Calculated properties

r2SCAN on r2SCAN+rVV10 geometries gives one He atom in amorphous hydrogenated silicon carbonitride (a-SiCN:H) containing 21 at.% hydrogen (Si46N32C26H28 model) (most stable site in a single supercell, center 2.19 Å from the nearest unperturbed host atom, shortest guest–host distance d(He–H) = 2.20 Å) (remark: not checked against measurements; the glass is a bond-switching model) a dissolution energy (referenced to the free gas, negative if favorable) of 0.04 eV.